{"formula": "rhombohedral Pb4SnSSe4", "sg": "#160", "case": "(11-20) face, 4.3-Å-thick slab", "xc": "HSE06", "mean nearest-neighbour (NN) spacing [Å]": 2.766, "distance between the top and bottom atomic planes of the slab [Å]": 2.202, "shortest nearest-neighbor distance [Å]": 2.632}
{"formula": "trigonal KCdBiCl6", "sg": "#149", "case": "(11-20) face, 10.4-Å-thick slab", "xc": "r2SCAN", "mean nearest-neighbour (NN) spacing [Å]": 2.618, "distance between the top and bottom atomic planes of the slab [Å]": 10.13, "shortest nearest-neighbor distance [Å]": 2.405}
{"formula": "Hf5CN4", "sg": "C2/m", "case": "(100) surface, 9.2 Å film", "xc": "r2SCAN", "mean nearest-neighbour (NN) spacing [Å]": 2.155, "distance between the top and bottom atomic planes of the slab [Å]": 8.019, "shortest nearest-neighbor distance [Å]": 2.026}
{"formula": "orthorhombic LaIrAl2", "sg": "#63", "case": "(110) face, 7.8-Å-thick slab", "xc": "r2SCAN", "mean nearest-neighbour (NN) spacing [Å]": 2.593, "distance between the top and bottom atomic planes of the slab [Å]": 6.104, "shortest nearest-neighbor distance [Å]": 2.489}
{"formula": "rhombohedral LaNiSi2", "sg": "#166", "case": "(11-20) face, 7.8-Å-thick slab", "xc": "r2SCAN", "mean nearest-neighbour (NN) spacing [Å]": 2.492, "distance between the top and bottom atomic planes of the slab [Å]": 5.998, "shortest nearest-neighbor distance [Å]": 2.266}
{"formula": "monoclinic WMo2Se6", "sg": "#8", "case": "2D form, 2-layer slab", "xc": "r²SCAN+D3(BJ)", "mean nearest-neighbour (NN) spacing [Å]": 2.527, "separation of the outermost nuclei along the surface normal [Å]": 9.856, "average spacing between neighboring layers [Å]": 6.533}
{"formula": "Ba2SnBi2", "sg": "P4/mbm", "case": "(100) surface, 21.0 Å film", "xc": "r2SCAN", "mean nearest-neighbour (NN) spacing [Å]": 3.288, "distance between the top and bottom atomic planes of the slab [Å]": 20.89, "shortest nearest-neighbor distance [Å]": 2.984}
{"formula": "Y2Pd6B", "sg": "R-3m", "case": "(0001) surface, 18.5 Å film", "xc": "r2SCAN", "mean nearest-neighbour (NN) spacing [Å]": 2.309, "distance between the top and bottom atomic planes of the slab [Å]": 16.58, "shortest nearest-neighbor distance [Å]": 2.101}
{"formula": "rhombohedral Co4NiCu2", "sg": "#166", "case": "(11-20) face, 4.9-Å-thick slab", "xc": "PBEsol", "mean nearest-neighbour (NN) spacing [Å]": 2.368, "distance between the top and bottom atomic planes of the slab [Å]": 3.660, "shortest nearest-neighbor distance [Å]": 2.332}
{"formula": "monoclinic ordered Al0.8Ga0.2P0.6As0.4", "sg": "#8", "case": "(010) face, 3.9-Å-thick slab", "xc": "HSE06", "mean nearest-neighbour (NN) spacing [Å]": 2.313, "distance between the top and bottom atomic planes of the slab [Å]": 2.589, "shortest nearest-neighbor distance [Å]": 2.283}
{"formula": "monoclinic NaAlSe2", "sg": "#12", "case": "(001) face, 11.3-Å-thick slab", "xc": "HSE06", "mean nearest-neighbour (NN) spacing [Å]": 2.457, "distance between the top and bottom atomic planes of the slab [Å]": 10.20, "shortest nearest-neighbor distance [Å]": 2.219}
{"formula": "Ti4CuZn", "sg": "P4/mmm", "case": "(110) surface, 6.2 Å film", "xc": "r2SCAN", "mean nearest-neighbour (NN) spacing [Å]": 2.641, "distance between the top and bottom atomic planes of the slab [Å]": 4.053, "shortest nearest-neighbor distance [Å]": 2.566}
{"formula": "hexagonal Nb4AuAlC2", "sg": "#187", "case": "(11-20) face, 4.7-Å-thick slab", "xc": "r2SCAN", "mean nearest-neighbour (NN) spacing [Å]": 2.270, "distance between the top and bottom atomic planes of the slab [Å]": 3.424, "shortest nearest-neighbor distance [Å]": 2.057}
{"formula": "monoclinic ordered HfS0.25Se1.5Te0.25", "sg": "#8", "case": "2D form, 2-layer slab", "xc": "HSE06+D3", "mean nearest-neighbour (NN) spacing [Å]": 2.642, "separation of the outermost nuclei along the surface normal [Å]": 9.948, "average spacing between neighboring layers [Å]": 6.486}
{"formula": "orthorhombic ordered AlP0.5As0.5", "sg": "#31", "case": "(100) face, 7.9-Å-thick slab", "xc": "HSE06", "mean nearest-neighbour (NN) spacing [Å]": 2.350, "distance between the top and bottom atomic planes of the slab [Å]": 6.463, "shortest nearest-neighbor distance [Å]": 2.294}
{"formula": "TbB6", "sg": "Pm-3m", "case": "(111) surface, 9.4 Å film", "xc": "PBEsol", "mean nearest-neighbour (NN) spacing [Å]": 1.796, "distance between the top and bottom atomic planes of the slab [Å]": 7.772, "shortest nearest-neighbor distance [Å]": 1.607}